DFT results

Q: What does r2SCAN+rVV10 on rev-vdW-DF2 geometries give for an ordered monolayer of the carboxylic acid C11H5F17O2 (R-COOH → RCOO* + ½ H2, R = 1H,1H,2H,2H-perfluorodecyl) on adsorbate-free NiAl(110) (packing density 3.46 molecules/nm², 2 per supercell) (remark: not checked against measurements)?
A: The reaction energy per molecule (from the uncoated surface and the gas, negative if favourable) is -2.33 eV and the work function of the uncoated surface is 4.87 eV.

Task: estimate the rev-vdW-DF2 result for an ordered monolayer of the sulfonic acid C8H18O3S (R-SO3H → RSO3* + H*, R = octyl, H* on a surface anion) on clean β-Ga<sub>2</sub>O<sub>3</sub> (010) surface (packing density 1.46 molecules/nm², 1 per supercell) (remark: not checked against measurements; the uncoated surface has a lower, rebuilt form).
Answer: reaction energy per molecule (from the uncoated surface and the gas, negative if favourable) -4.12 eV and reaction energy per area (from the uncoated surface and the gas, negative if favourable) -6.0 eV/nm²

Task: estimate the rev-vdW-DF2 result for an ordered monolayer of the carboxylic acid C13H26O2 (R-COOH → RCOO* + ½ H2, R = dodecyl) on bare Pt(111) (3.75 molecules per nm², 1 per cell) (remark: not checked against measurements).
Answer: reaction energy per molecule (from the uncoated surface and the gas, negative if favourable) -1.22 eV, reaction energy per area (from the uncoated surface and the gas, negative if favourable) -4.6 eV/nm² and work function of the uncoated surface 5.99 eV

Q: What does rev-vdW-DF2 give for an ordered monolayer of the amine C12H27N (R-NH2 → RNH2*, R = dodecyl) on clean alpha-Al<sub>2</sub>O<sub>3</sub> (1-102) (packing density 4.11 molecules/nm², 1 per supercell) (remark: not checked against measurements)?
A: The reaction energy per molecule (from the uncoated surface and the gas, negative if favourable) is -2.69 eV and the reaction energy per area (from the uncoated surface and the gas, negative if favourable) is -11.1 eV/nm².